| Crystal | Space group | System | Functional | Remark | Result | experimental value |
|---|---|---|---|---|---|---|
| CaCu2Ga3 | P6/mmm | neutral Cu vacancy, 36-atom cell | r2SCAN | - | N(E) within ~0.4 eV of E<sub>F</sub> 0.268 states/eV per atom | - |
| Au<sub>7</sub>In<sub>3</sub> | No. 165 | point defect Hg<sub>Au</sub> (next to 7 Au and 3 In), 1/42 substitution | r2SCAN | - | cell parameter a 12.38 Å; c-axis length 8.709 Å; average distance from the impurity site to the 10 nearest atoms 2.985 Å; per-atom volume change ΔV/V<sub>0</sub> 0.522 % | - |
| FeMoTi<sub>6</sub> | No. 139 | point defect W<sub>Mo</sub>, 1/4 substitution | r2SCAN | - | N(E) within ~0.4 eV of E<sub>F</sub> 1.307 states/eV per atom | - |
| Ag<sub>5</sub>BrF<sub>4</sub> | No. 87 | - | HSEsol | - | calculated minimum direct energy gap 1.846 eV | - |
| NTi<sub>4</sub> | No. 65 | point defect V<sub>Ti</sub><sup>×</sup> (15-fold site), 30-atom supercell | TM | - | N(E) within ~0.4 eV of E<sub>F</sub> 1.008 states/eV per atom | - |
| Mg2Cd2ZnS5 | Cm | (010) surface, 6.0 Å film | r2SCAN+SOC | doubtful: it includes the strain energy of another functional's geometry | specific surface energy 0.6 J/m² | - |
| CCoLa<sub>2</sub>Mg | No. 123 | point defect Al<sub>Co</sub>, 1/6 substitution | PBEsol | - | N(E) within ~0.4 eV of E<sub>F</sub> 0.696 states/eV per atom | - |
| Ge<sub>2</sub>S<sub>3</sub>Sb | No. 2 | point defect V<sub>S</sub><sup>×</sup> (next to 1 Ge and 2 Sb), 36-atom simulation cell, with respect to the elemental phases | PET-OMat-S (machine-learned potential) | doubtful: it includes the strain energy of another functional's geometry | defect formation enthalpy ΔH<sub>f</sub> 1.1 eV | - |
| ZnP2 | Pna21 | - | HSE06 | - | calculated largest gap near E<sub>F</sub> 2.178 eV; calculated HOMO-LUMO gap 2.178 eV | ZnP2 (black modification (type 2)): band gap = 1.6 eV (single crystal, 2 K, from C exciton series, E parallel to c) |
| CaCdPH | P63mc | - | HSE06 | - | ΔE<sub>f</sub> -0.6 eV per atom | - |
| AuMn<sub>4</sub>N<sub>2</sub>Ni | No. 187 | - | r2SCAN | - | N(E) within ~0.4 eV of E<sub>F</sub> 0.557 states/eV per atom; electron spin polarization in an energy window around E<sub>F</sub> -13.28 %; highest spin moment of any atom 3.055 μ_B | - |
| CuIO<sub>6</sub>Sr | No. 149 | - | r2SCAN | - | average volume per atom 14 Å^3/atom | - |
| Ga4BP4Sb | - | (11-20) film, about 8 Å thick (on the ordered crystal's own axes) | r2SCAN | - | ionisation energy 5.0 eV | - |
| CuInMg<sub>4</sub> | No. 15 | point defect Sn<sub>Mg</sub> (13-fold site), 1/16 substitution | optB88-vdW | - | N(E) within ~0.4 eV of E<sub>F</sub> 0.381 states/eV per atom | - |
| NNbO<sub>3</sub>Zr(100) slab | No. 4 | d<sub>slab</sub> = 14.9 Å | PBEsol | doubtful: the cell isn't fully relaxed | specific surface energy 1.3 J/m² | - |
| Ga<sub>2</sub>NTi<sub>6</sub> | No. 123 | point defect V<sub>N</sub><sup>×</sup>, 36-atom simulation cell, with respect to the elemental phases | r2SCAN+SOC | - | defect formation enthalpy ΔH<sub>f</sub> 4.0 eV | - |
| CuNiRhZn(110) slab | No. 216 | d<sub>slab</sub> = 10.2 Å | PBEsol | - | calculated bandgap 0.0 eV | - |
| CaCo<sub>2</sub>PSi | No. 107 | point defect Fe<sub>Co</sub>, 1/10 substitution | LDA | - | N(E) within ~0.4 eV of E<sub>F</sub> 0.612 states/eV per atom | - |
| TaPt3Ni | C2/c | (001) surface, 8.9 Å film | SOGGA | - | work function Φ 5.2 eV | - |
| Pd<sub>5</sub>Sn(010) slab | No. 12 | d<sub>slab</sub> = 8.0 Å | PET-MAD-S 1.6 (machine-learned potential) | - | specific surface energy 1.6 J/m² | - |
| AgCa<sub>2</sub>In | No. 225 | point defect Hg<sub>Ag</sub>, 1/8 substitution | vdW-DF-cx | doubtful: it includes the strain energy of another functional's geometry | ΔE<sub>sub</sub> -0.7 eV | - |
| CoNi2Sn4 | C2/m | (001) surface, 10.0 Å film | HSEsol+SOC | - | N(E) within ~0.2 eV of E<sub>F</sub> 0.333 states/eV per atom | - |
| Hf<sub>2</sub>Se<sub>2</sub>Te<sub>4</sub>Ti | No. 12 | - | HSE06+D3(BJ) | - | N(E) within ~0.2 eV of E<sub>F</sub> 0.140 states/eV per atom | - |
| In<sub>4</sub>S<sub>3</sub>Te | No. 6 | point defect Ge<sub>In</sub> (site 3 of 4), dopant: Ge, 6.25% | PBEsol+D3 | - | total spin moment per cell 0.978 μ_B; highest spin moment of any atom 0.247 μ_B | - |
| Co<sub>5</sub>Pt<sub>7</sub> | No. 8 | point defect Ni<sub>Co</sub> (site 4 of 5), 1/15 substitution | r2SCAN | - | ΔE<sub>sub</sub> 0.1 eV | - |
| CdSe<sub>6</sub>Sn<sub>5</sub> | No. 12 | - | r2SCANh | - | calculated largest gap near E<sub>F</sub> 0.598 eV; calculated HOMO-LUMO gap 0.598 eV | - |
| GaMnPd<sub>2</sub> | - | (100) thin film, ~8 Å thick ({110} of the parent tetragonal lattice), outermost Ga replaced by Al | PBEsol | - | work function Φ 4.5 eV | - |
| CdMgSeTe | No. 160 | point defect Bi<sub>Cd</sub>, 1/16 substitution | PBEsol | doubtful: the moment doesn't fit the electron count, so bands are partly filled on this k-mesh | total spin moment per cell 0.750 μ_B; highest spin moment of any atom 0.176 μ_B | - |
| Co<sub>7</sub>Ge<sub>6</sub>Hf<sub>4</sub> | No. 229 | point defect W<sub>Co</sub> (6-fold site), 1/14 substitution | LDA | doubtful: it includes the strain energy of another functional's geometry | ΔE<sub>sub</sub> 1.0 eV | - |
| FeO<sub>3</sub>Rb<sub>3</sub> | No. 12 | point defect Mg<sub>Fe</sub>, 1/6 substitution | r2SCAN | - | total spin moment per cell 4 μ_B; highest spin moment of any atom 3.677 μ_B | - |
| NiF<sub>3</sub> (nickel(III) fluoride) | No. 148 | (11-20) slab, d<sub>slab</sub> = 7.2 Å | HISS | - | total magnetic moment per atom 0.2 μ_B/atom | - |
| YbRu2Ge2 | I4/mmm | neutral Yb vacancy, 25-atom cell | r2SCAN | - | mean outward relaxation of the nearest neighbours around the defect 0.001 Å; largest host-atom relaxation distance 0.030 Å | - |